First-principles data

Q: What does r2SCAN+rVV10 give for C7H7BO3 [Cc]?
A: The mean electron mass is 7.50 electron masses.

Task: estimate the DFT (r2SCAN) result for CaSnO$_{3}$ [C2/c, #15].
Answer: mean electron mass 0.39 electron masses

Task: estimate the r2SCAN+rVV10 result for CuAlI$_{2}$Cl$_{2}$ [C2, #5].
Answer: mean electron mass 0.40 electron masses

Task: estimate the r2SCAN+U+rVV10 result for CsTiI$_{3}$ [C2/c, #15].
Answer: mean electron mass 5.70 electron masses